First-principles data

Q: What does hybrid DFT (HSE06) give for Li3InGeSe5 (space group Pna21)?
A: The calculated least direct gap is 2.77 eV and the calculated band gap with spin-orbit coupling is 2.67 eV.

Q: What does hybrid DFT (HSE06) give for In2Se2S (space group I41/amd)?
A: The calculated least direct gap is 1.49 eV.

Q: What does hybrid DFT (HSE06) give for MgAl2O4 (space group Pmma)?
A: The calculated least direct gap is 6.52 eV.

Task: estimate the hybrid DFT (HSE06) result for Cd(NH₃)₂F₂ (space group C2/m).
Answer: calculated least direct gap 5.56 eV

Task: estimate the hybrid DFT (HSE06) result for Zn₂AsBr (space group Pna2₁).
Answer: calculated least direct gap 2.29 eV and calculated band gap with spin-orbit coupling 2.23 eV

Task: estimate the hybrid DFT (HSE06) result for SnIr₂Te₂S (space group P2₁).
Answer: calculated least direct gap 1.29 eV

Q: What does hybrid DFT (HSE06) give for Ge₂As₂Te₅ (space group P3̄m1)?
A: The calculated least direct gap is 0.60 eV.

Task: estimate the hybrid DFT (HSE06) result for FeAuSe₂ (space group Pna2₁).
Answer: calculated least direct gap 1.41 eV and calculated band gap with spin-orbit coupling 1.37 eV

Task: estimate the DFT (r2SCAN) result for hexagonal WSi₂.
Answer: calculated least direct gap 0.83 eV

Q: What does hybrid DFT (HSE06) give for KTaW₈Se₆S₁₂ (space group P6₃/mmc)?
A: The calculated least direct gap is 2.10 eV.

Q: What does hybrid DFT (HSE06) give for AlTaO₄ (space group Cmmm)?
A: The calculated least direct gap is 3.47 eV.

Q: What does hybrid DFT (HSE06) give for PbGaF₇ (space group C2/m)?
A: The calculated least direct gap is 3.80 eV.

Q: What does hybrid DFT (HSE06) give for SiTeO₅ (space group C2/c)?
A: The calculated least direct gap is 4.21 eV.

Task: estimate the hybrid DFT (HSE06) result for MgTa2N3 (space group P63/mcm).
Answer: calculated least direct gap 0.16 eV and calculated band gap with spin-orbit coupling 0.00 eV

Q: What does DFT (r2SCAN) give for Cd30SnSe21S11 (space group Cm)?
A: The calculated least direct gap is 0.89 eV.

Task: estimate the hybrid DFT (HSE06) result for ordered Mg₀.₈Hg₀.₂S (space group R3m).
Answer: calculated least direct gap 2.28 eV, density 3.26 g/cm³ and energy above competing phases 23 meV/atom